Simulation summary

| Formula | Case | Method | Remark | ²H NMR quadrupolar coupling parameter C_Q [MHz] | EFG asymmetry parameter η |
|---|---|---|---|---|---|
| amorphous In-Ga-Zn oxide (In:Ga:Zn = 4:1:1) | H atom (neighbours In at 1.83 Å (which has 4 O), Zn at 2.11 Å (4 O); nearest O at 2.58 and 2.59 Å) at interstitial H (charge -1; as H on metal; nearest metals In at 1.8 Å, Zn at 2.1 Å, In at 2.6 Å, Zn at 2.8 Å and In at 3.0 Å) | LAK on r²SCAN geometries | such values missed their lab check, which had only other elements; a learned potential made the glass; usually not the lowest form at this charge | 0.052 | 0.14 |
| low-density amorphous structure of InGaZnO$_4$ at 5.24 grams per cubic centimetre | H atom (of a hydroxyl; nearest O at 0.972 and 2.24 Å; its O has Ga at 1.88 Å (which has 4 O), Zn at 2.17 Å (4 O)) at interstitial H (charge +1; as a hydroxyl; nearest metals Ga at 2.4 Å, Zn at 2.7 Å, Zn at 2.9 Å, Zn at 2.9 Å and Ga at 3.1 Å) | LAK on r²SCAN geometries | such values missed their lab check, which had only other elements; a learned potential made the glass | 0.280 | 0.07 |
| amorphous Ga$_2$O$_3$ (a-Ga$_2$O$_3$) | H atom (neighbours Ga at 1.53 Å (which has 3 O); nearest O at 2.62 and 2.64 Å) at interstitial H (charge -1; as H on metal; nearest metals Ga at 1.5 Å, Ga at 3.0 Å, Ga at 3.1 Å, Ga at 3.1 Å and Ga at 3.2 Å) | LAK on r²SCAN geometries | such values missed their lab check, which had only other elements; a learned potential made the glass; usually not the lowest form at this charge | 0.087 | 0.05 |
| amorphous phase of In-Ga-Zn-O with 1:2:1 cation stoichiometry | H atom (neighbours In at 1.82 Å (which has 5 O), In at 2.00 Å (5 O); nearest O at 2.74 and 2.76 Å) at an O vacancy holding two H (charge 0; as two H on metals; the missing O was bonded to 3 In; nearest metals In at 2.1 Å, In at 2.1 Å, In at 2.1 Å, Ga at 3.2 Å and Zn at 3.7 Å) | HSE06 on r²SCAN geometries | such values missed their lab check, which had only other elements; a learned potential made the glass | 0.041 | 0.76 |
| amorphous ternary oxide containing indium and zinc in a mole ratio of 2 to 1 | H atom (neighbours In at 1.84 Å (which has 5 O), In at 2.17 Å (4 O); nearest O at 2.44 and 2.71 Å) at an O vacancy holding one H (charge +1; as H on metal; the missing O was bonded to 4 In; nearest metals In at 2.1 Å, In at 2.2 Å, In at 2.6 Å, In at 3.0 Å and In at 3.5 Å) | HSE06 on r²SCAN geometries | such values missed their lab check, which had only other elements; a learned potential made the glass | 0.049 | 0.16 |
| amorphous ternary oxide containing indium and gallium in a mole ratio of 1 to 5 | H atom (neighbours Ga at 1.68 Å (which has 4 O), In at 2.01 Å (5 O); nearest O at 2.50 and 2.54 Å) at an O vacancy holding two H (charge 0; as two H on metals; the missing O was bonded to 1 In and 3 Ga; nearest metals Ga at 2.1 Å, Ga at 2.1 Å, In at 2.3 Å, Ga at 2.8 Å and In at 3.5 Å) | HSE06 on r²SCAN geometries | such values missed their lab check, which had only other elements; a learned potential made the glass | 0.082 | 0.01 |
| amorphous phase of In-Ga-Zn-O with 1:3:6 cation stoichiometry | H atom (of a hydroxyl; nearest O at 0.990 and 1.81 Å; its O has Zn at 1.92 Å (which has 3 O), Zn at 2.04 Å (5 O)) at an O vacancy holding two H (charge +2; as one H on metal and a hydroxyl; the missing O was bonded to 1 In, 1 Ga and 2 Zn; nearest metals Ga at 1.9 Å, Zn at 2.0 Å, Zn at 2.2 Å, In at 3.1 Å and Ga at 3.5 Å) | DFT (r2SCAN) | such values missed their lab check, which had only other elements; a learned potential made the glass | 0.223 | 0.08 |
| amorphous phase of In-Ga-Zn-O with 2:1:1 cation stoichiometry | H atom (neighbours Ga at 1.56 Å (which has 3 O), Zn at 1.88 Å (3 O); nearest O at 2.67 and 2.69 Å; H at 2.16 Å) at an O vacancy holding two H (charge 0; as two H on metals; the missing O was bonded to 2 Ga and 1 Zn; nearest metals Ga at 1.9 Å, Zn at 1.9 Å, Ga at 2.2 Å, Ga at 2.8 Å and In at 3.6 Å) | LAK on r²SCAN geometries | such values missed their lab check, which had only other elements; a learned potential made the glass; includes a lasting rearrangement of the glass | 0.083 | 0.28 |
| amorphous phase of In-Ga-Zn-O with 3:2:1 cation stoichiometry | H atom (neighbours Zn at 1.81 Å (which has 4 O), In at 1.89 Å (4 O); nearest O at 2.38 and 2.52 Å) at interstitial H (charge -1; as H on metal; nearest metals Zn at 1.8 Å, In at 1.9 Å, Ga at 2.9 Å, Zn at 3.1 Å and In at 3.1 Å) | HSE06 on r²SCAN geometries | such values missed their lab check, which had only other elements; a learned potential made the glass; usually not the lowest form at this charge | 0.065 | 0.01 |
| amorphous phase of In-Ga-Zn-O with 4:2:3 cation stoichiometry | H atom (of a hydroxyl; nearest O at 1.026 and 1.51 Å; its O has Zn at 2.00 Å (which has 4 O), In at 2.13 Å (6 O), In at 2.22 Å (6 O)) at interstitial H (charge +1; as a hydroxyl; nearest metals Zn at 2.2 Å, Zn at 2.6 Å, In at 2.6 Å, In at 2.7 Å and In at 2.8 Å) | DFT (r2SCAN) | such values missed their lab check, which had only other elements; a learned potential made the glass | 0.135 | 0.10 |
| amorphous phase of In-Ga-Zn-O with 3:1:1 cation stoichiometry | H atom (of a hydroxyl; nearest O at 0.970 and 2.98 Å; its O has In at 2.20 Å (which has 6 O), In at 2.24 Å (6 O)) at interstitial H (charge -1; as a hydroxyl; nearest metals In at 2.6 Å, In at 2.6 Å, In at 3.2 Å, Ga at 3.3 Å and Zn at 3.7 Å) | LAK on r²SCAN geometries | such values missed their lab check, which had only other elements; a learned potential made the glass; metals trap two of the electrons, and in HSE06 such forms are almost never as stable as charge +1 | 0.296 | 0.07 |
| amorphous In-Ga-Zn oxide (In:Ga:Zn = 5:1:3) | H atom (neighbours Zn at 1.60 Å (which has 3 O), In at 2.05 Å (5 O); nearest O at 2.66 and 2.81 Å) at an O vacancy holding one H (charge +1; as H on metal; the missing O was bonded to 3 In and 1 Zn; nearest metals Zn at 1.8 Å, In at 2.2 Å, In at 2.3 Å, In at 2.5 Å and In at 3.6 Å) | HSE06 on r²SCAN geometries | such values missed their lab check, which had only other elements; a learned potential made the glass | 0.060 | 0.36 |
| amorphous ternary oxide containing indium and zinc in a mole ratio of 1 to 2 | H atom (of a hydroxyl; nearest O at 1.020 and 1.53 Å; its O has Zn at 2.00 Å (which has 4 O), In at 2.17 Å (6 O), In at 2.24 Å (6 O)) at interstitial H (charge +1; as a hydroxyl; nearest metals Zn at 2.3 Å, Zn at 2.4 Å, In at 2.4 Å, Zn at 2.4 Å and In at 2.8 Å) | HSE06 on r²SCAN geometries | such values missed their lab check, which had only other elements; a learned potential made the glass | 0.147 | 0.05 |
| amorphous In-Ga-Zn oxide (In:Ga:Zn = 1:1:2) | H atom (neighbours Zn at 1.74 Å (which has 3 O), In at 1.90 Å (4 O); nearest O at 2.90 and 2.92 Å) at an O vacancy holding two H (charge +2; as one H on metal and a hydroxyl; the missing O was bonded to 2 In and 2 Zn; nearest metals Zn at 1.8 Å, In at 2.1 Å, In at 2.4 Å, Zn at 3.0 Å and Ga at 3.4 Å) | HSE06 on r²SCAN geometries | such values missed their lab check, which had only other elements; a learned potential made the glass | 0.048 | 0.61 |
| amorphous In-Ga oxide (In:Ga = 1:1) | H atom (neighbours Ga at 1.63 Å (which has 3 O), Ga at 1.91 Å (4 O); nearest O at 2.45 and 2.70 Å) at an O vacancy holding two H (charge 0; as two H on metals; the missing O was bonded to 1 In and 2 Ga; nearest metals Ga at 1.9 Å, Ga at 2.0 Å, In at 2.2 Å, In at 3.2 Å and Ga at 3.2 Å) | HSE06 on r²SCAN geometries | such values missed their lab check, which had only other elements; a learned potential made the glass | 0.082 | 0.09 |
| amorphous In-Ga-Zn oxide (In:Ga:Zn = 5:1:6) | H atom (neighbours In at 1.84 Å (which has 5 O), Zn at 2.21 Å (4 O); nearest O at 2.63 and 2.67 Å) at interstitial H (charge -1; as H on metal; nearest metals In at 1.8 Å, Zn at 2.2 Å, Zn at 2.5 Å, Zn at 3.2 Å and In at 3.3 Å) | DFT (r2SCAN) | such values missed their lab check, which had only other elements; a learned potential made the glass; usually not the lowest form at this charge | 0.046 | 0.16 |